First-principles data

Compound; Space group; System; Theory; Remark; Substitutional energy [eV]
As3Ni4Se5; R3, No. 146; Ni-site Mg (next to 3 As and 3 Se), 1 out of 8; GGA-PBE; doubtful: it includes the strain energy of another functional's geometry; -0.11
BePdF6; R-3; Pt substituting for Pd, 1 in 4; PET-OMat-S (machine-learned potential); -; -0.38
Mo3InSe3; P63/m; Cr substituting for Mo, 1 in 12; GGA-PBE; doubtful; 0.27
O6PbRe2; R-3m, No. 166; Re-site Al, 1 out of 6; GGA-PBE; doubtful; -3.95
AlAs2Ga3P2; P1, No. 1; Al-site Cd, 1 out of 4; MACE-MPA-0+D3(BJ) (machine-learned potential); -; 1.17
Rb4Pd3Ni3S8; C2; Al substituting for Ni (site 3 of 3), 1 in 6; r²SCAN; -; -0.27
ClCrO4Sr2; Pbcm, No. 57; Cl-site Br, 1 out of 4; PW91; doubtful: it includes the strain energy of another functional's geometry; 0.45
MoSe4Ta; P-6m2, No. 187; Se-site Bi (next to 3 Ta), 1 out of 16; r2SCAN+D3(BJ); -; 2.10